Computed values

HSE06 run on IrNi3Cu4 in Cmm2 (remark: doubtful) finished: E_form = 0.02 eV per atom
PBEsol+DMFT run on L21 MnCo2Si, under biaxial strain of -2% in the (111) plane finished: highest long-lived on-site d-electron moment in the paramagnetic (PM) phase = 3.212 μB, maximum equal-time d-shell moment = 3.428 μB
r2SCAN run on triclinic AgAu5In4Sb4 in P-1, 6 GPa finished: cell parameter a = 6.724 Å, b-axis length = 6.753 Å, lattice parameter c = 7.930 Å, crystal density = 10.76 g cm⁻³, mean nearest-neighbour distance = 2.696 Å, shortest In nearest-neighbour distance = 2.714 Å
PBEsol+U run on tetragonal Ca2Au4AgSn3 in P-4m2 finished: density of states within about 0.2 eV of the Fermi energy = 0.445 states/eV per atom